Computed values

Q: What does r2SCAN+rVV10 give for MoO₃-II?
A: The density is 4.84 g/cm³, the energy above competing phases is 24 meV/atom and the cohesive energy is 5.71 eV/atom.
As measured, MoO3 (molybdite, orthorhombic, Pnma) has a density of 4.692 g/cm³ (294 K). As measured, MoO3 (rhombic, Pnma) has a cohesive energy of 5.5367 eV per atom (0 K).

Task: estimate the r2SCAN meta-GGA result for Mg2 N8 Re1 Ti5 [Immm, No. 71].
Answer: density 6.38 g/cm³, cohesive energy 6.04 eV/atom and states at Fermi level 0.34 per eV per atom

Q: What does r2SCAN meta-GGA give for O2 Ti1 [C2/m, No. 12]?
A: The density is 3.72 g/cm³, the energy above competing phases is 26 meV/atom and the cohesive energy is 6.76 eV/atom.
Experimentally, O2 Ti1 (rutile, P42/mnm) has a density of 4.25 g/cm³ and a cohesive energy of 6.5805 eV per atom (0 K).

Q: What does r2SCAN+rVV10 give for Li2Sn3O7 [C2]?
A: The density is 5.84 g/cm³, the energy above competing phases is 40 meV/atom and the cohesive energy is 4.79 eV/atom.